First-principles data

formula  case  method  remark  result
uncovered Pt(111) substrate  one impact of a neutral 14.3 eV Xe atom, incident at 45° from the normal, on a line that passes 0.97 Å from Pt at the top and 1.34 Å from Pt at the top, slab at 0 K, depths below the host's highest atom, negative above it  r²SCAN molecular dynamics  one trajectory, not a mean  substrate kinetic energy Ek at 316.6 fs 2.38 eV
Si(100)-(2×1) with Cl-saturated dimers (1 Cl on each dimer Si)  one impact of a neutral 35 eV Ar atom, incident along the normal, aimed at a point 0.1 Å from the highest atom, which is Cl, on a line that passes 0.10 Å from Cl 1.9 Å above the top and 0.67 Å from Si at the top, slab at 0 K, depths below the host's highest atom, negative above it  r²SCAN molecular dynamics  one trajectory, not a mean  substrate kinetic energy Ek at 1 fs 0.00 eV; substrate kinetic energy Ek at 6 fs 0.00 eV; substrate kinetic energy Ek at 11 fs 0.01 eV; substrate kinetic energy Ek at 16.2 fs 0.47 eV; substrate kinetic energy Ek at 21.4 fs 6.91 eV; substrate kinetic energy Ek at 26 fs 19.33 eV
bare W(100)  one impact of a neutral 15 eV He atom, incident along the normal, on a line that passes 0.77 Å from W at the top and 1.23 Å from W 1.5 Å below the top, slab at 0 K, depths below the host's highest atom, negative above it  r²SCAN molecular dynamics  one trajectory, not a mean  substrate kinetic energy Ek at 16.9 fs 0.55 eV; substrate kinetic energy Ek at 22.3 fs 0.57 eV; substrate kinetic energy Ek at 28 fs 0.74 eV; substrate kinetic energy Ek at 30.5 fs 0.71 eV; substrate kinetic energy Ek at 35.5 fs 0.65 eV; substrate kinetic energy Ek at 81.2 fs 0.21 eV
graphite(0001)  one impact of a neutral 5 eV Ar atom, incident at 45° from the normal, on a line that passes 1.90 Å from C at the top and 0.92 Å from C at the top, slab at 0 K, depths below the host's highest atom, negative above it  r²SCAN molecular dynamics  the total energy wasn't well conserved; one trajectory, not a mean  substrate kinetic energy Ek at 80.6 fs 0.96 eV; substrate kinetic energy Ek at 98.8 fs 1.03 eV; substrate kinetic energy Ek at 117 fs 0.87 eV; substrate kinetic energy Ek at 135.2 fs 0.71 eV; substrate kinetic energy Ek at 153.3 fs 1.11 eV; substrate kinetic energy Ek at 194.9 fs 1.50 eV
uncovered (-111) face of HfO2 in the monoclinic phase  one impact of a neutral 25 eV Cl atom, incident along the normal, aimed at a point 0.1 Å from the highest Hf atom, on a line that passes 1.69 Å from O at the top and 0.10 Å from Hf 0.9 Å below the top, slab at 0 K, depths below the host's highest atom, negative above it  r²SCAN molecular dynamics  one trajectory, not a mean  substrate kinetic energy Ek at 33.9 fs 11.85 eV; substrate kinetic energy Ek at 42.1 fs 11.64 eV; substrate kinetic energy Ek at 50.1 fs 10.15 eV; substrate kinetic energy Ek at 58.3 fs 9.21 eV; substrate kinetic energy Ek at 98.8 fs 4.95 eV; substrate kinetic energy Ek at 139 fs 4.45 eV